* the reaction MoH2Cp2* + O* → MoH2(cyclo[CCHCHCHCH])(Cp)* + OH* on Mo(111): rev-vdW-DF2 (remark: this method missed its lab check; an adsorbate's ring lies on the surface, and has nearly left its metal; further bonds break past the saddle) activation energy relative to the separately adsorbed reactants 1.28 eV
* *Rh(CH2CHCH2) + *O → *Rh(CH2CHCH) + *OH on Rh(100): rev-vdW-DF2 (remark: this method missed its lab check) activation energy relative to the separately adsorbed reactants 0.92 eV
* the reaction Ir(hfac)* + H* → Ir* + Hhfac* on Ir(100), Hhfac: hexafluoroacetylacetone (enol), hfac: hexafluoroacetylacetonate: r2SCAN+rVV10//rev-vdW-DF2 (remark: the same calculation in rev-vdW-DF2 missed its lab check; only an estimate, as no saddle converged) activation energy relative to the separately adsorbed reactants 1.54 eV
* the reaction ZrHI3* + H* → ZrI3* + H2* on Al-terminated D023-ZrAl3(110): RPBE//rev-vdW-DF2 (remark: the saddle is only one stage's, and another may be higher; a lower path, on which other bonds change too, may exist; DFT didn't follow the whole path) activation energy relative to the separately adsorbed reactants 0.98 eV